r2SCAN+rVV10 run on LiCd2InTe4 [I-42m], (110) surface finished: surface energy = 0.4 J m-2
r2SCAN+rVV10 run on inverse perovskite lithium barium fluoride (110) surface finished: surface energy = 0.8 J m-2
r2SCAN run on CaOsSi3 (112) surface [I4mm, #107] finished: surface energy = 1.3 J m-2
r2SCAN+rVV10 run on KScSeS (10-10) surface [P3m1, #156] finished: surface energy = 0.6 J m-2